DFT results

Formula & Symmetry & System & Method & Remark & Result & measured \\
\hline
PtS2 & P-3m1 & - & PBE+D3(BJ) & - & E$_f$ -0.46 eV per atom & formation enthalpy -26.64 kcal/mol, or -0.3851 eV/atom (298 K) \\
Sn2CSi5 & Cmm2 & - & GGA-PBE & - & volume per atom 20.9 Å³/atom & - \\
ordered TaAs$_{0.5}$P$_{0.5}$ & Imm2, #44 & +0.5% uniaxial strain parallel to [010] & RPBE & - & density of electronic states g(E) within roughly 0.2 eV on either side of the Fermi level 0.139 states/eV per atom & - \\
CuNi & Pm-3m, #221 & - & revPBE & doubtful & density of electronic states g(E) within roughly 0.2 eV on either side of the Fermi level 1.295 states/eV per atom; degree of spin polarisation around E$_F$ -59.69 % & - \\
ZnGa2GeO6 & I4/m & - & MACE-MPA-0 (machine-learned potential) & without LO-TO splitting & highest phonon wavenumber at q = 0 (without LO–TO splitting) 1108 cm-1 & - \\
ZnCaO$_2$ & R-3m, #166 & ordered R3m structure with 50% unlike-atom pairs & r2SCAN meta-GGA & - & calculated bandgap energy 3.40 eV & - \\
SnSi$_2$Ge$_3$ & P3m1, #156 & +1% (0001) biaxial strain, out-of-plane dimension fixed & optB88-vdW & - & density of electronic states g(E) within roughly 0.2 eV on either side of the Fermi level 0.037 states/eV per atom & - \\
Fe$_9$Mn$_2$V$_6$B$_5$ & Cm, #8 & - & GGA-PBE & - & maximum site-projected spin moment 2.090 Bohr magnetons & - \\
Ti$_2$LaKO$_6$ & I-42m, #121 & - & vdW-DF-cx & - & calculated lowest direct band-gap energy E$_{dir}$ 1.917 eV & - \\
V10Pb3Si3 & P-62m & - & r2SCAN meta-GGA & - & E$_f$ 0.06 eV per atom & - \\
calcium titanium silicate & C2/c, #15 & (100) in-plane biaxial strain of +3% & GGA-PBEsol & - & ΔE vs. the undeformed cell 19.86 meV atom⁻¹; direction-averaged in-plane stress σ$_{ip}$ (positive for tension) 8.977 GPa & - \\
ordered ThPSe$_{0.5}$S$_{0.5}$ & P2$_1$/m, #11 & P = 2 GPa & r2SCAN meta-GGA & - & d$_{max}$ from P to its first coordination shell 3.198 Å; change in cell volume -2.014 % & - \\
chalcopyrite BeSiAs$_2$ & I-42d, #122 & - & MS2 & - & calculated lowest direct band-gap energy E$_{dir}$ 1.418 eV & - \\
ordered W$_{0.5}$Mo$_{0.5}$Co & Cmmm, #65 & same cell size and shape as TaMoCo$_2$ & GGA-PBE & - & density of electronic states g(E) within roughly 0.2 eV on either side of the Fermi level 0.714 states/eV per atom; average band velocity magnitude at E$_F$ 4.220 10⁵ m/s; maximum site-projected spin moment 0.000 Bohr magnetons & - \\
Zn$_2$RbBO$_3$H$_2$ & R32, #155 & - & SCAN & - & m$_e$* 0.69 m_e & - \\
hafnium nitride & Fm-3m, #225 & same cell size and shape as TiN & GGA-PBE & - & elastic constant C$_{44}$ 147.3 GPa; VRH Poisson's ratio 0.307; longitudinal sound velocity v$_l$ (polycrystalline) 7.487 km/s; shear sound speed (polycrystalline) 3.953 km/s; elastic-constant Debye temperature T$_D$ 619.3 K & unstrained HfN (NaCl type, Fm-3m): Debye temperature 291 K (298 K, diffraction, X-ray Debye-Waller factors); unstrained HfN (cubic, Fm-3m): Poisson's ratio 0.25 \\